Computed values

With r²SCAN, we obtain for Ir3Zn (Imm2) a reflectance at the dip minimum of 61 %.